{"compound": "the reaction chain-C6* → CCCCC* + C* on Mo(110)", "system": "chain-C6: a chain of bare carbon atoms", "method": "harmonic transition-state theory on optB88-vdW//rev-vdW-DF2", "remark": "the same calculation in rev-vdW-DF2 missed its lab check on barriers", "lg(k_fwd/s⁻¹) at 200 °C": -2.1, "lg(k_fwd/s⁻¹) at 300 °C": 0.6, "lg(k_fwd/s⁻¹) at 400 °C": 2.5, "log10 of the reverse reaction rate per site in s⁻¹ at unit coverages and 300 °C": -0.1}